Calculated properties

- MnSb3(PO4)6 (P1, No. 1): r²SCAN+U other spins edge below the valence band top 1.21 eV, other spins edge above the conduction band bottom 1.01 eV
- AgIn12Bi6 (R-3, No. 148): r²SCAN+rVV10 electrons per atom (filled shells, Ag 4d) 9.8, band centre from the Fermi level (filled shells, Ag 4d) -5.07 eV, electrons per atom (filled shells, In 5s) 1.3, band centre from the Fermi level (filled shells, In 5s) -4.76 eV, electrons per atom (filled shells, In 5p) 1.7, electrons per atom (filled shells, Bi 6s) 1.8
- C16H12N2O (P1, No. 1): r²SCAN+rVV10 shear modulus 3.5 GPa, Young's modulus 9.4 GPa, Poisson ratio 0.35, density 1.29 g/cm³, hydrostatic bulk modulus 10.2 GPa, universal anisotropy index 2.0
- Tl4PbPu3O12 (Im-3m, No. 229): r2SCAN effective density of valence states at 300 K 4.3e+19 per cm³, distance to the next valence band of its spin 0.20 eV, distance to the valence top of the other spin 0.68 eV